Calculated properties

[HSE06 on r²SCAN geometries] low-density amorphous structure of InGaZnO4 at 4.75 grams per cubic centimetre, Zn atom (with a share of the trapped electrons; neighbours O at 1.95, 2.04 and 2.04 Å; nearest metal Ga at 2.55 Å; 1.67 Å from the defect) at an O vacancy (charge 0; the missing O was bonded to 1 Ga and 2 Zn; nearest metals Ga at 1.5 Å, Zn at 1.7 Å, Zn at 2.8 Å, In at 3.1 Å and Ga at 3.6 Å) (remark: such values missed their lab check; a learned potential made the glass; the sign means little, as η is near 1): ⁶⁷Zn NQCC (C_Q) = -20.8 MHz, quadrupolar asymmetry = 0.87